| Formula | System | Method | Remark | Mean adsorption energy per N atom (N taken from gaseous NH3 minus 3/2 H2, negative if exothermic) [eV] |
|---|---|---|---|---|
| a layer of atomic N on the stepped Ir(211) surface | 5.5 N atoms/nm² | RPBE on rescaled rev-vdW-DF2 geometries | the same calculation in rev-vdW-DF2 missed its lab check on pure metals; metastable, as a structure with two adatoms bonded lies lower | 0.90 |
| adsorbed layer of atomic nitrogen on the Al-terminated Al3Ti(110) surface | 5.7 N atoms/nm² | RPBE on rescaled rev-vdW-DF2 geometries | the same calculation in rev-vdW-DF2 missed its lab check on pure metals | 0.02 |